cubic ordered In₀.₇₅Al₀.₂₅Sb (space group P-43m) | r2SCAN+rVV10 | convex hull distance ΔE_hull 6 meV/atom | cohesion energy 3.06 eV/atom | crystal density 5.37 g/cm3 | E_form (SOC) -0.206 eV/atom
triclinic C₂₂H₄₀N₁₄S₄ (space group P-1) | r2SCAN+rVV10 | convex hull distance ΔE_hull 122 meV/atom | cohesion energy 4.42 eV/atom | crystal density 1.38 g/cm3
orthorhombic Cl2 Mn1 O1 Sn1 (space group Cmcm) | r2SCAN+U+rVV10 | convex hull distance ΔE_hull 110 meV/atom | crystal density 4.22 g/cm3 | E_form (SOC) -1.462 eV/atom
monoclinic K2 Na1 Pa1 Te4 (space group P2/m) | r2SCAN+rVV10 | convex hull distance ΔE_hull 19 meV/atom | cohesion energy 3.66 eV/atom | crystal density 4.89 g/cm3 | E_form (SOC) -1.188 eV/atom